Calculated properties

Within B2GP-PLYP-D3(BJ)//ωB97X-D3(BJ), the gas-phase dissociative electron attachment e⁻ + TaF5(NHMe2) → TaF4(NHMe2) + F⁻ (remark: not checked against measurements) is found to have a 0 K thermochemical threshold energy of 3.00 eV.
the reaction CH3C(CH)CH2* → CH3C(CH)CH* + H* on Si-terminated hexagonal MoSi2(10-11) was studied in RPBE//rev-vdW-DF2 (remark: not checked against measurements), where its ΔE of reaction with adsorbates at infinite separation equals -0.24 eV.
Within r2SCAN meta-GGA, an O atom (bonded to 2 In, 1 Ga and 1 Zn; 2.61 Å from the defect) at an O vacancy holding one H (charge +1; as H on metal; the missing O was bonded to 1 In, 2 Ga and 1 Zn; nearest metals Ga at 1.9 Å, Zn at 2.1 Å, In at 2.3 Å, Ga at 2.5 Å and Ga at 2.9 Å) in amorphous InGaZnO4 (remark: not checked against measurements; a learned potential made the glass; without the cell's charged background, about 0.2 eV higher per unit of positive charge; with the core hole its sign may differ) is found to have an O 1s BE shift (initial state only) vs. mean O BE of the defect-free film of 0.20 eV and an initial-state oxygen 1s core-electron binding energy minus that of the same atom without the defect of 0.39 eV.
Within HSE06 on r²SCAN+rVV10 geometries, polar orthorhombic (Pca21) Hf0.5Zr0.5O2 with Ga on 6.25% of the cation sites and compensating vacancies on 1.56% of the O sites ((001) film at -1% biaxial strain, one quasi-random Hf15Zr15Ga2O63 cell, uniform polarization reversal through the tetragonal structure) (remark: not checked against measurements) is found to have a barrier height for polarization switching of 46.1 meV per formula unit.
Within r²SCAN+rVV10, the etch step (*O)2Si(OH)2 + H3PO4(g) → (*O)Si(OH)2(OPO(OH)2) + *OH (H3PO4 breaking the Si-O back bond; once the site has reacted with 1 H2O) on SiO2 (amorphous, OH surface density 4.1/nm²) (at the Si that starts bonded to O at 1.61, O at 1.63, O at 1.63 and O at 1.63 Å, whose 1.63 Å bond breaks, 1.45 nm² cell) (remark: not checked against measurements; one patch of a glass that a learned potential made; one site of one small amorphous model; the surface is metastable, as it has a lower form) is found to have an initial-state adsorption energy Ead (negative for binding) of -1.51 eV, a reaction energy ΔEr (product relative to isolated reactants) of -1.01 eV and a product energy relative to the separated reactants at the best site found of -1.17 eV.
Within DD-PBE0 on HSE06 geometries, Vac_{O}–Vac_{O} in monoclinic O2Zr (charge -1, spin 1/2, on the O site with 4 Zr at a mean 2.21 Å and the O site with 4 Zr at a mean 2.21 Å, about Ci symmetry, nucleus: Zr with 5 O at 2.06 to 2.26 Å, with the most spin, mean of 2 alike) (remark: hardly checked against measurements for such a metal; much of the isotropic part may be the PAW potential's error; the isotropic part is numerically unsure by about 3 MHz; the orbital term is left out, and may be large; the isotropic part lacks core polarization) is found to have an a_iso(⁹¹Zr) of 7.18 MHz.
Within B2GP-PLYP-D3(BJ)//ωB97X-D3(BJ), gaseous GeS (name: germanium monosulfide) is found to have an IE_v of 10.25 eV.
A Ga atom (neighbours O at 1.87, 1.93, 1.98 and 2.02 Å; H at 1.79 Å; nearest metal Ga at 2.83 Å; 1.74 Å from the defect) at an O vacancy holding one H (charge 0; as H on metal; the missing O was bonded to 3 Ga; nearest metals Ga at 1.7 Å, Ga at 1.7 Å, Ga at 2.0 Å, Ga at 3.3 Å and Zn at 3.4 Å) in amorphous gallium-zinc oxide (2:1 Ga:Zn) was studied in LAK on r²SCAN geometries (remark: a learned potential made the glass; this form is never the stable one in HSE06), where its s-like net spin within the atom's PAW radius equals 0.003 electrons, its atomic p spin population (PAW sphere) equals 0.009 electrons and its nd↑ − nd↓ in the atom's PAW sphere equals 0.010 electrons.
Within r2SCAN meta-GGA, interstitial fluorine in amorphous indium gallium zinc oxide (In:Ga:Zn = 3:2:1) (at a site where it rests at charge -1 as a fluoride ion, with F bonded to In at 2.17 Å, In at 2.17 Å, Fermi level at the conduction band minimum, against ½F2) (remark: a learned potential made the glass; not checked against measurements; one site in one model) is found to have an E^f (q = -1) of -3.52 eV.
Within r²SCAN+rVV10 on rescaled rev-vdW-DF2 geometries, the Zn_Cu defect 1.0 Å beneath the Al-terminated (001) surface of θ-CuAl2 (remark: the same calculation in rev-vdW-DF2 missed its lab check on pure metals) is found to have a substitution energy of Zn for Cu relative to bulk Zn and bulk Cu of 0.54 eV and a segregation energy E_seg with respect to the same type of site at a depth of 3.5 Å (negative if this site is favoured) of -0.14 eV.
Within r2SCAN meta-GGA, an O atom (bonded to 2 In and 1 Ga; 2.94 Å from the defect) at interstitial H (charge +1; as a hydroxyl; nearest metals Ga at 2.4 Å, In at 2.6 Å, In at 2.9 Å, In at 3.1 Å and In at 3.3 Å) in amorphous In-Ga-Zn oxide (In:Ga:Zn = 10:1:1) (remark: such values missed their lab check; a learned potential made the glass; includes a lasting rearrangement of the glass) is found to have a ¹⁷O C_Q of 4.77 MHz and an electric field gradient asymmetry parameter of 0.20.
Within DFT-LDA, RP Sr3Ti2O7 ((001) film clamped to the lattice of LaNiO3, space group Ccce) (remark: not checked against measurements) is found to have a calculated VBM–CBM gap of 2.23 eV.
B_{Si}–Vac_{Si} in 4H-CSi (on the hexagonal site of Si and the hexagonal site of Si, net spin 1 μB at charge 0 and 0 μB at charge -1) was studied in HISS (remark: the same atoms are lower as another defect; may be a broken-symmetry spin state; the spin is unsure; from an extrapolated curve; such barriers missed their lab check, and real ones can be far lower), where its electron capture barrier Eb (classical, CCD, initial charge state q = 0) equals 0.35 eV and its classical activation energy for hole capture at charge -1, from the CC diagram equals 0.37 eV.
An O atom (bonded to 2 In and 1 Ga; to 3 In and 1 Ga without the defect; 3.75 Å from the defect) at interstitial H (charge +1; as a hydroxyl; nearest metals Ga at 2.3 Å, Zn at 2.4 Å, Ga at 2.5 Å, Ga at 2.9 Å and In at 3.3 Å) in a-InGaZnO (In:Ga:Zn = 2:1:2) was studied in r2SCAN meta-GGA (remark: not checked against measurements; a learned potential made the glass; includes a lasting rearrangement of the glass; without the cell's charged background, about 0.2 eV higher per unit of positive charge; with the core hole its sign may differ), where its O 1s BE shift (initial state only) vs. mean O BE of the defect-free film equals 0.12 eV and its initial-state oxygen 1s core-electron binding energy minus that of the same atom without the defect equals -0.04 eV.
Within r²SCAN + Kubo-Greenwood on PBEsol geometries, random substitution of aluminum by silicon in Al (space group #225) (5.8 per 100 lattice sites, atoms at rest, averaged over directions) (remark: not checked against measurements) is found to have a residual (zero-temperature) resistivity of 3.2 micro-ohm cm and a ratio of residual resistivity ρ0 to defect content of 0.55 μΩ cm per % of sites.
Within RPBE on rescaled rev-vdW-DF2 geometries, substitutional P at the Nb site 0.7 Å below the Si-terminated NbSi2(10-12) surface (P relaxes off the site) (remark: the same calculation in rev-vdW-DF2 missed its lab check on pure metals; reference state: metastable, as a structure with a displaced host atom lies lower) is found to have a segregation energy E_seg with respect to the same type of site at a depth of 4.1 Å (negative if this site is favoured) of -2.10 eV.
Within B2GP-PLYP-D3(BJ)//ωB97X-D3(BJ), the electron-induced loss of a singly charged bromine cation from gas-phase WClBr2 leaving neutral WClBr and 2 free electrons (remark: not checked against measurements; a ground state's spin is unsure) is found to have a 0 K thermochemical threshold energy of 15.59 eV.
Within a collision-limit estimate on ωB97M-V//PBE0-D3(BJ), the gas-phase reaction HfCl2(NH2)2 → HfCl2(NH2) + NH2 (remark: not checked against measurements) is found to have an upper limit of log10 k∞ (k∞ in s⁻¹) at 200 °C of -31.1, an upper limit of log10 k∞ (k∞ in s⁻¹) at 300 °C of -22.6 and an upper limit of log10 k∞ (k∞ in s⁻¹) at 400 °C of -16.6.
one In atom on free-standing monolayer 1H-MoSe2 with O in place of one Se of the upper face (where it lands from below) was studied in r²SCAN+rVV10 (remark: this method missed its lab check), where its vertical displacement from the sheet midplane, upward positive equals -3.89 Å.
the reaction NH2* + O* → NH* + OH* on W(110) was studied in RPBE//rev-vdW-DF2 (remark: not checked against measurements), where its ΔE of reaction with adsorbates at infinite separation equals 0.40 eV.
Within r²SCAN+rVV10, a substrate-free brookite-type TiO2 film ((001) orientation, 4 cation layers) (indexed on a 9.2 × 5.4 × 5.1 Å cell, bare) (remark: not checked against measurements) is found to have an effective CN in cation plane 1, numbered from the surface inward and averaged over both faces of 4.2 and an effective CN in cation plane 2, numbered from the surface inward and averaged over both faces of 5.6.
The reaction SnH3* + H* → SnH2* + H2(g) (elimination from an adsorbed fragment; the group's H leaves with the other site's H) at the two atoms of one dimer (Ge-SnH3 and Ge-H) on otherwise H-covered Si(001)-2×1 (2.36 nm² cell) was studied in transition-state theory on r²SCAN+rVV10 (remark: not checked against measurements), where its log10 of the barrier-crossing rate constant (k in s⁻¹) at 400 °C equals 1.0, its log10 of the barrier-crossing rate constant (k in s⁻¹) at 600 °C equals 4.0, its log10 of the barrier-crossing rate constant (k in s⁻¹) at 800 °C equals 5.9 and its log10 of the barrier-crossing rate constant (k in s⁻¹) at 1000 °C equals 7.2.
Mo_{Ga} in monoclinic Ga2O3 (charge +3, on the Ga site with 4 O at 1.84 to 1.87 Å, atom: O with 1 Mo at 1.76 Å and 1 Ga at 2.19 Å, 1.8 Å from the defect) was studied in r²SCAN ΔSCF (remark: such values missed their lab check), where its O 1s core-level shift relative to the same site in the perfect crystal equals 2.11 eV, its ΔEB(O 1s) relative to the perfect-crystal O site average equals 2.21 eV, its initial-state term of ΔEB(O 1s) (defective minus perfect crystal, same site) equals 2.60 eV and its final-state term of the O 1s CLS (referenced to the equivalent site in the defect-free bulk) equals -0.49 eV.
Within optB88-vdW//r²SCAN+rVV10, (cyclopentadienyl)tris(dimethylamido)hafnium adsorbed on a full inhibitor layer of HCOOH (bound by HCOOH → CHO2* + ½ H2; 6.7 per nm²) on Cu(111) (clean surface) (1.48 nm² cell) (remark: not checked against measurements) is found to have a molecular ΔE_ads (negative for binding) of -1.15 eV.